At the transition-state theory on rev-vdW-DF2//r2SCAN+rVV10 (no better than guessing on published processes) level, the initial uptake of HfI4 after the inhibitor (dimethylamino)trimethylsilane (100 Pa; a layer with a one-molecule gap in each cell wherever it stays) on bare W(110) versus amorphous SiO2 with 4.1 OH per nm² (precursor at 10 Pa) (remark: this method missed its lab check on sticking probabilities; first steps on ideal surfaces, not a film's selectivity; one patch of a glass that a learned potential made; the reference surface relaxed to a lower form; the slab has a lower form; this approach missed its lab check on selectivity; uptake on SiO2 may be too high; uptake on W(110) may be too high) shows a log10 of the uptake selectivity for W(110) over SiO2 (ratio of rates) at 150 °C of 6.2 and a log10 of the uptake selectivity for W(110) over SiO2 (ratio of rates) at 250 °C of 6.0.